First-principles data

the Boltzmann equation for a metal (on r²SCAN's electron-phonon coupling, with PBEsol's spin-orbit correction) predicts that Sc4Bi3Te (Pmm2) (spin-orbit: if heavy) has a phonon-limited resistivity at 300 K in r2SCAN, with any correction for spin-orbit coupling of 28.37 μΩ cm, a phonon-limited resistivity at 300 K along the best direction of 22.85 μΩ cm, a ratio of the highest to the lowest resistivity by direction of 1.53, a mean free path of electrons at 300 K in r2SCAN, with any correction for spin-orbit coupling of 11.1 nm, a Drude lifetime of the electrons at 300 K in r2SCAN, with any correction for spin-orbit coupling of 25.2 fs and a resistivity at 300 K of a square wire 8 nm wide in r2SCAN, with any correction for spin-orbit coupling of 48.2 μΩ cm. phonons alone in r²SCAN, at 300 K gives B2 ZrRu (#221) (spin-orbit: if heavy) a phonon-limited resistivity at 300 K in r2SCAN, with any correction for spin-orbit coupling of 6.18 μΩ cm and a mean free path of electrons at 300 K in r2SCAN, with any correction for spin-orbit coupling of 35.4 nm.